First-principles data

Calculations on a Ga atom (neighbours O at 1.81, 1.86, 1.86 and 1.88 Å; nearest metal Ga at 3.12 Å) in amorphous InGaZnO4 of low density (4.75 g/cm³) (defect-free, quenched sample 1) with r²SCAN ΔSCF (remark: not checked against measurements; a learned potential made the glass) yield a Ga 2p core-level shift (CLS) from the mean Ga binding energy in the pristine film of 0.00 eV.